| Formula | Space group | Method | Phonon-limited resistivity at 300 K [μΩ cm] | measured |
|---|---|---|---|---|
| Mg<sub>2</sub>AgB<sub>3</sub> | P-3m1 | r2SCAN | 11.0 | - |
| Nb<sub>2</sub>C | P-3m1 | PBEsol | 35.0 | Nb2C (hcp, P63/mmc): resistivity 65 μΩ cm (298 K) |
| NiBeSi | Pnma | r2SCAN | 16.1 | - |
| Ni<sub>2</sub>Be<sub>2</sub>P | P3m1 | r2SCAN | 14.8 | - |